Simulation summary

We ran DFT-HSE06 on Mg on Hf's site next to Sc on Hf's site in monoclinic HfO2 (P21/c) (charge 0, spin 1/2, about C1 symmetry, nucleus: Mg with 7 O at 2.00 to 2.44 Å, part of the defect, 2.44 Å from the atom with the most spin) (remark: the isotropic part lacks core polarization) and found that its smallest-magnitude principal value of the ²⁵Mg hyperfine tensor is 0.47 MHz, its magnesium-25 hyperfine interaction along the principal axis of second-strongest coupling is 1.13 MHz and its ²⁵Mg HFC principal component A_ii (largest in magnitude) is 1.30 MHz.

We ran DFT-HSE06 on Mg on Ti's site next to N on O's site in anatase TiO2 (I41/amd) (charge 0, spin 1/2, about Cs symmetry, nucleus: Mg with 5 O at 1.95 to 2.09 Å, part of the defect, 2.71 Å from the atom with the most spin) (remark: the isotropic part lacks core polarization) and found that its smallest-magnitude principal value of the ²⁵Mg hyperfine tensor is -0.20 MHz, its magnesium-25 hyperfine interaction along the principal axis of second-strongest coupling is 0.25 MHz and its ²⁵Mg HFC principal component A_ii (largest in magnitude) is 0.28 MHz.

We ran DFT-HSE06 on the Na_Mg-N_O complex in rock-salt magnesia (charge 0, spin 1, about C2v symmetry, nucleus: Mg with 5 O at 1.99 to 2.09 Å and 1 N at 2.19 Å, 2.19 Å from the atom with the most spin) (remark: the isotropic part lacks core polarization) and found that its smallest-magnitude principal value of the ²⁵Mg hyperfine tensor is -1.27 MHz, its magnesium-25 hyperfine interaction along the principal axis of second-strongest coupling is 1.58 MHz and its ²⁵Mg HFC principal component A_ii (largest in magnitude) is 1.59 MHz.

When the H_i-Mg_B complex in h-boron nitride (at the measured lattice, charge +1, spin 1/2, about C1 symmetry, nucleus: Mg with 4 N at 1.96 to 2.12 Å and 1 H at 2.12 Å, part of the defect, 2.0 Å from the atom with the most spin) is calculated with DFT-HSE06 (remark: the isotropic part lacks core polarization), the smallest-magnitude principal value of the ²⁵Mg hyperfine tensor is 7.09 MHz, the magnesium-25 hyperfine interaction along the principal axis of second-strongest coupling is 8.68 MHz and the ²⁵Mg HFC principal component A_ii (largest in magnitude) is 9.00 MHz.

We ran DFT-HSE06 on the P_Si-Mg_Si complex in beta-silicon nitride (P63/m, no. 176) (charge 0, spin 1/2, about C1 symmetry, nucleus: Mg with 4 N at 1.92 to 2.00 Å, part of the defect, 2.0 Å from the atom with the most spin) (remark: the isotropic part lacks core polarization) and found that its smallest-magnitude principal value of the ²⁵Mg hyperfine tensor is 2.54 MHz, its magnesium-25 hyperfine interaction along the principal axis of second-strongest coupling is 3.00 MHz and its ²⁵Mg HFC principal component A_ii (largest in magnitude) is 3.13 MHz.

When the Mg_Zr-C_O complex in monoclinic zirconium dioxide (P21/c, no. 14) (charge +1, spin 1/2, on the O site with 3 Zr at a mean 2.09 Å, about C1 symmetry, nucleus: Mg with 4 O at 1.95 to 2.05 Å and 1 C at 2.10 Å, part of the defect, 2.1 Å from the atom with the most spin) is calculated with DFT-HSE06 (remark: this charge is never the stable one; the isotropic part lacks core polarization), the smallest-magnitude principal value of the ²⁵Mg hyperfine tensor is -39.8 MHz, the magnesium-25 hyperfine interaction along the principal axis of second-strongest coupling is -39.8 MHz and the ²⁵Mg HFC principal component A_ii (largest in magnitude) is -49.3 MHz.